{"compound": "LaInMo2O8", "space_group": "P-3m1", "method": "r2SCAN+U", "electron mass m* in the basal (ab) plane [m_0]": 1.2, "conduction-band effective mass along c [m_0]": 10}
{"compound": "C15H11NOS2", "space_group": "P-1, no. 2", "method": "r2SCAN+rVV10", "effective mass of electrons at an angle of 2° to the crystallographic a axis [m_0]": 2.1, "electron mass 13° off the [011] direction [m_0]": 18, "electron mass 4° off the [01−1] direction [m_0]": 36}